DFT results

gaseous Co(Me-amd)2 (10 Pa in 100 Pa of N2, Me-amd: N,N'-dimethylacetamidinate) was studied in unimolecular rate theory on ωB97M-V//PBE0-D3(BJ) (remark: this method missed its lab check on main-group rates; a ground state's spin is unsure), where its lg(k_upper / s⁻¹) at 100 °C, one-step unimolecular decomposition, sum over channels equals -16.2, its lg(k_upper / s⁻¹) at 200 °C, one-step unimolecular decomposition, sum over channels equals -8.4, its lg(k_upper / s⁻¹) at 300 °C, one-step unimolecular decomposition, sum over channels equals -3.3 and its lg(k_upper / s⁻¹) at 400 °C, one-step unimolecular decomposition, sum over channels equals 0.2.